Simulation summary

We ran rev-vdW-DF2 on the band of the antisymmetric C-H stretch of CH3 bonded to C (the lower in wavenumber of 2 such; one mode per cell) at the reacting site after the step O-MoCl4* + BEt3 → O-MoEtCl3* + BEt2Cl (earlier: MoCl5 binds at O-H and loses Cl as HCl) on α-cristobalite SiO₂(101) surface with 4.9 single silanol groups per nm² (computational cell 1.6 nm² in area) (remark: not checked against measurements; the product may have lower forms) and found that its IIR per cell (E ⊥ surface) is 0.3 km/mol.